Computed values

Crystal & Symmetry & System & Functional & Maximum local spin moment [μ_B] \\
\hline
Ba2VO4 & P21/c & - & r²SCAN & 0.725 \\
(11-20) Eu2PI surface & R-3m & 8.5 Å film & r²SCAN & 6.923 \\